Task: estimate the rev-vdW-DF2 result for tetragonal Ba₂CrNbS₄O₂ [#139] (remark: not the ground state).
Answer: magnetic moment 0.29 μ_B/atom

Q: What does DFT (r2SCAN) give for Pd5Hg [Cmmm] (on the lattice of Pd5Zn)?
A: The electronic DOS in a window of about ±0.2 eV centered on the Fermi energy is 1.054 states/eV per atom.

Task: estimate the DFT-PBEsol result for trigonal SbGa₃P₂As₂ [#156] (pressure: 4 GPa).
Answer: V/N 22.4 Å³/atom

Q: What does DFT-PBEsol give for cubic strontium chloride?
A: The min. optical phonon freq. at Γ (imag. as negative) is 141.3 cm-1, the mean κ_lat (T = 300 K) is 2.770 W/m·K and the directionally averaged lattice thermal conductivity at 300 K without isotope scattering is 2.791 W/m·K.
Experiment gives it a thermal conductivity of 2.2074 W/(m K) (ceramic, 299.01 K, hot pressed with 3 vol% TiO2, corrected for TiO2 and radiation, radial heat flow).